Within PBEsol+DMFT, B2 Fe1 Mn1 in Pmc2_1 is found to have a largest long-lived d-shell local moment in the paramagnetic state of 1.145 μB, a maximum equal-time d-shell moment of 2.176 μB and a quasiparticle mass renormalization of 2.505.